formula; symmetry; case; functional; remark; highest zone-center phonon frequency [cm-1]
Ba2SrRuS6; R-3, rhombohedral; -; DFT-r2SCAN; "not the ground state; doubtful; without LO-TO splitting"; 378
TaB2; Pmmn, orthorhombic; -; DFT-PBEsol; without LO-TO splitting; 720
CdAl2SeTe3; P1, triclinic; [010] axis strained by +3%, remaining dimensions unchanged; DFT-r2SCAN; without LO-TO splitting; 341
FeB; Cmcm, orthorhombic; shear strain of +2.25% between the [100] and [001] directions; DFT-PBEsol; without LO-TO splitting; 747